{"compound": "orthorhombic ordered Sn0.75Ge0.25O2", "space_group": "Immm", "system": "neutral vacancy on the O sublattice (site 1 of 3), supercell size: 24 atoms", "method": "DFT (PBE)", "mean outward shift of the defect site's first shell of neighbours [Å]": -0.015, "largest shift of a host atom [Å]": 0.192}